At the DFT-r2SCAN level, a neutral Ge-site vacancy (V_Ge) (site 9 of 9) in monoclinic ordered Sn0.375Ge0.5625Si0.0625 (Cm) (periodic cell with 32 atoms) (remark: doubtful: a label or description may not fit the structure that was computed) shows a mean radial displacement of the defect's first coordination shell (positive outward) of -0.513 Å.
According to DFT (LDA), tetragonal TiRuAl5 (P4/mmm) has a DOS within ~0.4 eV of E_F of 0.445 states/eV per atom.
At the DFT-PBEsol level, tetragonal Ca4Pd2N (I4/mmm) shows a ΔE_f of -0.59 eV per atom.
At the BLYP level, cubic Ba2LaRhO6 (Fm-3m) shows a DOS within ~0.2 eV of E_F of 0.391 states/eV per atom, a spin polarization near E_F of -88.89 % and a max. atomic spin moment m_s of 1.034 μ_B.
According to EAM (force field), tetragonal Co2Ni3 (I4/mmm) has a lowest Γ-point phonon frequency excluding acoustic modes (imaginary reported as negative) of 114.7 cm^-1.
According to DFT-PBEsol, the (110) surface of RuRhAl2 (Fm-3m) (6.3 Å film) (remark: doubtful) has a DOS within ~0.2 eV of E_F of 0.700 states/eV per atom.
According to DFT-PBEsol, a cubic Cr2Pt6B(111) slab (Fm-3m) (slab thickness = 13.8 Å) has a specific surface energy of 1.86 J m⁻².
According to DFT-r2SCAN, the (100) surface of IrPdGe2 (Pmn21) (5.4 Å film) has a calculated electronic band gap of 0.00 eV.